Computed values

hydroxylated α-Al2O3(0001) (15.3 bridging OH/nm²), surface O atom (bonded to 2 Al, and to Si of the adsorbate; level with the adsorbate-free surface's top heavy atom; one of 2 alike) beside the adsorbed product of the step O-H* + O-SiH(NMe2)2* → (O)2SiH(NMe2)* + HNMe2 (earlier: SiH(NMe2)3 binds at O-H and loses NMe2 as HNMe2), coverage 0.73 × 10¹⁴ cm⁻² by r²SCAN+rVV10 (remark: the product may have lower forms) => shortest O–Al bond length 1.83 Å, length of the longest oxygen–aluminum bond 2.01 Å, O–Si bond length to the adsorbate 1.63 Å